Simulation summary

Formula & Symmetry & System & Method & Remark & m$_e$* [m_0] \\
\hline
AlGa2As3 & Cmc21 & - & PBEsol & - & 0.06 \\
monoclinic Sn$_2$GeC$_3$N$_8$ & Pm & - & LDA & - & 0.37 \\
cubic K$_3$TlCl$_4$ & Pm$\bar{3}$m & - & PBE & - & 0.52 \\
SrHBr & P4/nmm & - & r2SCAN & - & 0.54 \\
triclinic HfSnSi$_2$O$_8$ & P1 & - & PBE & - & 0.95 \\
BaSr3O4 & Pm-3m & - & r2SCAN & - & 0.51 \\
β-gallium(II) sulfide & - & isolated sheet, 4-layer slab & PBE+D3(BJ) & - & 0.50 \\
triclinic Hf$_2$ZrSi$_3$O$_{12}$ & P1 & - & PBEsol & - & 0.58 \\
orthorhombic ordered WS$_{0.5}$Se$_{1.5}$ & Pmc2$_1$ & isolated sheet, 2-layer slab & r²SCAN+D3(BJ) & doubtful & 0.38 \\
1T-HfSe2 & P-3m1 & sheet, 2 layers & PBE+D3(BJ) & - & 0.32 \\
V4MoWO16 & C2 & - & LAK & - & 1.02 \\
tetragonal Na$_2$Zn$_2$SiSe & P4mm & - & PW91 & - & 0.15 \\
trigonal ScInAlN$_3$ & P3m1 & - & PBE & - & 0.54 \\
monoclinic InGa$_2$Al$_4$PAs$_6$ & Cm & - & PBE & - & 0.07 \\
orthorhombic In$_3$Al$_3$P$_2$As$_4$ & C222 & - & r2SCAN & - & 0.10 \\
beta-quartz germania & - & - & r2SCAN & - & 0.39 \\